DFT results

Crystal  Case  Functional  Remark  Stable charge across the gap of Si [e]
interstitial O atom near the interface of a SiO2 layer on Si(111)  distance to interface 2 = 5.6 Å, in a-SiO2, CN(Si) = 2 at q = 0, CN(Si) = 2 at q = -2  r2SCAN  one site in one model; shallow levels aren't counted; the defect moves or rebonds away from this site; its depth differs with its charge  -2
Si dangling bond (backed by two Si and one O) with added OH near the interface of HfO2/SiO2 on Si(001)  depth 0.5 Å in the Si, lower (001) face against SiO2, interface 4  r2SCAN  one site in one model; shallow levels aren't counted; a lower structure may be missing  0.00